Formula & Space group & System & Functional & DOS within ~0.2 eV of EF [states/eV per atom] & Average Fermi velocity [10⁵ m/s] \\
\hline
rhombohedral ScTiP2 & R-3m, #166 & under 5 GPa pressure & r2SCAN+D3(BJ) & 0.471 & 4.750 \\